Simulation summary

orthorhombic CdHgSe2 [Pmn21] by DFT-r2SCAN => ΔH_f -0.5 eV atom⁻¹
(001)-oriented monoclinic InTaS2Se2 surface [P21/c], 9.5 Å thick film by rev-vdW-DF2 => VBM depth below vacuum 4.9 eV
Zn3S2Se [Cm], neutral Zn vacancy (site 5 of 6), 36-atom cell by DFT-r2SCAN (remark: doubtful: the moment doesn't fit the electron count, so bands are partly filled on this k-mesh) => total magnetic moment per cell 0.729 μ_B, largest local spin magnetic moment μ_spin 0.083 μ_B
monoclinic IrPtGeSi [P21/m] by DFT-PBEsol => a 5.449 Å, unit-cell parameter b 3.607 Å, c-axis length 6.159 Å, mass per unit volume 13.39 g/cm3, ⟨d_NN⟩ 2.422 Å, lattice parameter β (conventional cell) 90.59 deg
MnZn [Pm-3m], (110) surface, 6.2 Å film by DFT-PBEsol => E_surf 1.9 J/m²
monoclinic Mo3Se5Te [Cm], freestanding sheet, 1 monolayer by rev-vdW-DF2 (remark: doubtful) => E_vac − E_CBM 3.8 eV
cubic Al3InN4 [P-43m], neutral In vacancy defect, supercell of 32 atoms by DFT (LDA) => total magnetic moment per cell 3 μ_B, largest local spin magnetic moment μ_spin 0.624 μ_B
Bi2Sb2SeTe2S3, substitutional Si on the Sb site (3-fold site) in a sheet, with 25% silicon by PBE+D3 => VBM depth below vacuum 5.0 eV